[r2SCAN] wurtz-stannite Cu₂HgSiSe₄, substitutional cobalt on the copper site (Co(Cu)), substituted fraction x = 1/8: net magnetic moment of the simulation cell (spin only) = 2.074 μB, largest single-site spin moment (m_max) = 1.897 μB
[PBEsol] InAl₂BN₄ (P4̄2m, tetragonal), substitutional titanium on the indium site (Ti(In)), substituted fraction x = 1/8 (remark: doubtful: the moment doesn't fit the electron count, so bands are partly filled on this k-mesh): net magnetic moment of the simulation cell (spin only) = 0.704 μB, largest single-site spin moment (m_max) = 0.029 μB
[mBJ] anticotunnite Li₂O, substitutional iron on the lithium site (Fe(Li)) (3-fold site), substituted fraction x = 1/16: net magnetic moment of the simulation cell (spin only) = 3 μB, largest single-site spin moment (m_max) = 2.817 μB
[TM] Ta₂VO₆ (P3̄1m, trigonal), neutral oxygen vacancy (Vac(O)), 27 atoms/cell (remark: doubtful: the cell isn't fully relaxed): net magnetic moment of the simulation cell (spin only) = 9 μB, largest single-site spin moment (m_max) = 2.472 μB
[WC] ordered AlAs₀.₆Sb₀.₄ (Cm, monoclinic), substitutional tin on the antimony site (Sn(Sb)), substituted fraction x = 1/6 (remark: doubtful: the moment doesn't fit the electron count, so bands are partly filled on this k-mesh): net magnetic moment of the simulation cell (spin only) = 0.667 μB, largest single-site spin moment (m_max) = 0.197 μB
[r2SCAN] K₂ZnTe₂ (C2/c, monoclinic), neutral zinc vacancy (V(Zn)), 30 atoms/cell: net magnetic moment of the simulation cell (spin only) = 2 μB, largest single-site spin moment (m_max) = 0.289 μB
[r2SCAN+D3(BJ)] orpiment (As2S3) (P21/c), Sb substituting for S (site 1 of 3), 1 in 24: net magnetic moment of the simulation cell (spin only) = 1 μB, largest single-site spin moment (m_max) = 0.359 μB
[HSE06] rock-salt SrO (Fm-3m), As substituting for O, 1 in 16 (remark: doubtful): net magnetic moment of the simulation cell (spin only) = 1 μB